First-principles data

[r²SCAN+rVV10] bare Co(0001), C atom (bonded to 3 H and Pt; one of 3 alike) of intact adsorbed Pt(MeCp)Me3, coverage 1.19 per nm² (remark: at best metastable, as a reacted form is lower): bond length d(C-H) = 1.09 angstrom, bond length d(C-Pt) = 2.05 angstrom, z coordinate relative to the highest non-hydrogen atom of the slab without adsorbate = 5.8 angstrom
[rev-vdW-DF2] amorphous HfO2 surface model (OH coverage = 6.7 nm⁻²), band of the Hf-O stretch of O bonded to two Hf (mixed with the Hf-O stretch of OH bonded to two Hf; one mode per cell) at the reacting site before the step O-H* + O-HfCl3* → (O)2HfCl2* + HCl (earlier: HfCl4 binds at O-H and loses Cl as HCl), cell area 1.2 nm² (remark: one small patch, and a learned potential made the glass): bond length averaged over the stretching bonds = 2.017 angstrom
[r²SCAN+rVV10] (101)-oriented alpha-cristobalite SiO2 with 4.9 Q3 Si-OH surface sites per nm², band of the O-H stretch of weakly hydrogen-bonded OH bonded to Si (one mode per cell) at the reacting site before the step O-Ru(C5H5)(CO)2* + H2O → O-Ru(OH)(CO)2* + CpH (earlier: RuCpEt(CO)2 binds at O-H and loses Et as C2H6), cell area 1.6 nm² (remark: such values missed their lab check in r2SCAN+rVV10): vibrational frequency in the harmonic approximation = 3824 1/cm, vibrational wavenumber in the harmonic approximation with hydrogen exchanged for deuterium = 2784 1/cm
[PW6B95-D3(BJ)//ωB97X-D3(BJ)] reactant complex of the gas-phase ligand exchange Ti(N(CH3)2)2Cl2 + Zn(C2H5)2 → Ti(N(CH3)2)2(C2H5)Cl + Zn(C2H5)Cl, spin multiplicity 1 (remark: not checked against measurements): 298 K enthalpy referenced to the isolated reactants = -34.8 kJ/mol
[BEEF-vdW on rescaled rev-vdW-DF2 geometries] Ta in place of one Si atom 5.1 Å below the Si-terminated C49-TiSi2(021) surface, axes a < c < b (remark: the same calculation in rev-vdW-DF2 missed its lab check on pure metals; the real surface would probably be partly covered by its own adatoms): formation energy of substitutional Ta on the Si site (referenced to the elemental solids) = 2.23 eV
[GGA-PBEsol] B diffusion along the Σ9 (221)[1-10] symmetric tilt grain boundary in fcc Ir (remark: the same calculation in r2SCAN missed its lab check): Ea along [1-10], with any defect formation energy included = 0.36 eV, Ea along [11-4], with any defect formation energy included = 3.57 eV, change in diffusion activation energy from bulk to boundary (direction of lowest activation energy) = -2.14 eV, Ea,gb(min) − Ea,bulk + ΔE_seg = -4.04 eV
[r²SCAN-D4//ωB97X-D3(BJ)] reactant complex of the gas-phase protolysis Ir(cod)Cp + HI → Ir(cod)I + CpH, singlet; cod: 1,5-cyclooctadiene (remark: not checked against measurements): 298 K enthalpy referenced to the isolated reactants = -29.7 kJ/mol
[DD-PBE0 on r²SCAN geometries] added Mn atom in a-SiCN:H (H content 39 at.%), Fermi energy at midgap (remark: not checked against measurements; the glass is a bond-switching model; no lower charge was tried): equilibrium charge state = 0.00 e
[r²SCAN+rVV10//rev-vdW-DF2] CH3CH2CH3* → CH3CH2CH2* + H* on the Al-terminated Ni2Al3(10-11) surface (remark: not checked against measurements): ΔE of reaction with adsorbates at infinite separation = -0.49 eV
[G0W0@ωB97X-D3(BJ)//ωB97X-D3(BJ)] gaseous Y(OMe)3, name: trimethoxoyttrium (remark: not checked against measurements): negative of the energy of occupied level 7 relative to vacuum, counted from the highest, degenerate levels grouped = 28.7 eV, negative of the energy of occupied level 8 relative to vacuum, counted from the highest, degenerate levels grouped = 29.5 eV, negative of the energy of occupied level 9 relative to vacuum, counted from the highest, degenerate levels grouped = 32.2 eV, negative of the energy of occupied level 10 relative to vacuum, counted from the highest, degenerate levels grouped = 32.6 eV
[ωB97M-V//r²SCAN+rVV10] CHF3 over fluorinated c-Y2O3(111) (bixbyite, 3.1 F_br per nm²), associative (non-dissociative) adsorption at 0.52 nm⁻² (remark: not checked against measurements): ΔE_ads (negative means binding) = -0.65 eV
[r²SCAN on HSE06 geometries] α-Al2O3 (R-3c), Hg on Al's site, charge +2, spin 1/2, about C1 symmetry, nucleus: O with 4 Al at 1.86 to 1.98 Å, 2.53 Å from the atom with the most spin (remark: in a test radical the isotropic part was over 25% off the all-electron value): isotropic part of the ¹⁷O hyperfine tensor = -9.80 MHz, axial component of the ¹⁷O hyperfine tensor, (A∥ − A_iso)/2 = -9.08 MHz
[HSE] diamond-cubic Ge (Fd-3m), Cd on Ge's site, at the measured lattice, charge -1, spin 1/2, about Cs symmetry, nucleus: Ge with 4 Ge at 2.44 to 2.46 Å, 6.25 Å from the atom with the most spin, mean of 2 alike (remark: probably depends on the cell's size; sensitive to the k-mesh): net spin within the atom's Voronoi cell = 0.029 electrons, atomic s spin population ρs (PAW sphere) = 0.001 electrons, l = 1 component of the spin population in the atom's PAW sphere = 0.017 electrons, d contribution to the site's PAW-sphere spin magnetisation = 0.001 electrons
[HSE] rutile SnO2, complex of an indium dopant on a tin site and an aluminum dopant on a tin site, charge -1, spin 1/2, about Cs symmetry, nucleus: O with 1 Al at 1.95 Å and 2 Sn at 2.05 to 2.06 Å, 2.68 Å from the atom with the most spin, mean of 2 alike: l = 1 component of the spin population in the atom's PAW sphere = 0.024 electrons
[r²SCAN+rVV10] pristine MgO (100) facet, surface Mg atom (bonded to 5 O, and to O of the adsorbate; 0.1 Å above the adsorbate-free surface's top heavy atom) beside intact adsorbed hexafluoroacetylacetone (enol), coverage 0.71 × 10¹⁴ cm⁻² (remark: at best metastable, as a reacted form is lower; a bond of the surface opens): d_min(Mg–O) = 2.00 angstrom, distance from Mg to its farthest bonded O neighbor = 2.33 angstrom, distance from surface Mg to the bonded O atom of the adsorbate = 2.08 angstrom
[rev-vdW-DF2//r²SCAN+rVV10] initially bare 4H-SiC(11-20) slab + 7.5 H nm⁻², removal of one surface atom as CH4(g), 1.07 nm² surface cell (remark: not checked against measurements; an upper bound): removal energy at the easiest site found, with any ligands taken from the surface = 4.36 eV